Computed values

[TM] Y9Al3SO2 [P-3m1, no. 164]: near-Fermi-level density of states (DOS, window half-width ≈ 0.4 eV) = 0.638 states/eV per atom
[PET-MAD-S 1.6 (machine-learned potential)] ZrAgGe2 [P4/nmm, no. 129] (remark: without LO-TO splitting): ω_max(Γ) = 210 cm^-1